- TiAu2 (space group I4/mmm, No. 139), point defect As_Ti, substitution level 1/9: DFT (PBEsol) lattice constant a 3.428 Å, lattice constant c 8.466 Å, mean distance from the doped site to its 10 nearest neighbours 2.831 Å, change in volume per atom 0.835 %
- Hf2TiNi (110) (space group P4/mmm, No. 123), 11.0 Å thick film: r2SCAN+rVV10 work function 3.98 eV
- Cs2US4 (space group I4/mmm, No. 139), point defect Ta_U, substitution level 1/5: MS-B86bl (remark: doubtful: the moment doesn't fit the electron count, so bands are partly filled on this k-mesh) net spin moment of the cell 0.515 μB, largest spin moment on one atom 0.035 μB
- Ba3TaSn2O9 (space group P2/m, No. 10), point defect V_Ba^{×} (site 1 of 2), 30-atom supercell: DFT-LDA density of states within about 0.4 eV of the Fermi level 0.022 states/eV per atom
- ordered CdSe0.25Te0.75 (space group Amm2, No. 38): PBEsol+D3(BJ) (remark: doubtful: the gap is so narrow that the bands may be inverted) mean electron mass 0.04 m_e
- Sb2Se3 (space group P21/c, No. 14), ultrathin sheet, 2-layer: vdW-DF-C09 electron affinity 4.20 eV; vs expt.: Sb2Se3 (Pnma): electron affinity = 4.15 eV
- Ti2TaGe (110) (space group P4/mmm, No. 123), 9.4 Å thick film: HSE12+SOC work function 4.60 eV
- IrNi3 (110) (space group P4/mmm, No. 123), 9.2 Å thick film: r2SCAN+rVV10 (remark: doubtful: it includes the strain energy of another functional's geometry) surface energy 2.91 J/m2
- AgC2N2H4S (space group P-1, No. 2), point defect P_N (2-fold site), substitution level 1/12: DFT (PBEsol) (remark: doubtful: the cell isn't fully relaxed) calculated widest gap near the Fermi level 2.220 eV, calculated gap between filled and empty levels 2.220 eV
- ZrS2Br2, point defect V_Zr^{×} in a sheet, 30-atom supercell: HSE06 hybrid DFT ionization energy 6.52 eV
- La2RuFeSi4 (space group Amm2), (010) surface, 8.4 Å film: r2SCAN meta-GGA net moment 0.30 μB/atom
- ordered Ge3.5Si3.5C (space group P1, No. 1), point defect In_Si (site 2 of 7), substitution level 1/14: r2SCAN meta-GGA lattice constant a 3.723 Å, lattice constant b 6.543 Å, lattice constant c 12.48 Å, mean distance from the doped site to its nearest neighbour 2.232 Å, change in volume per atom 1.849 %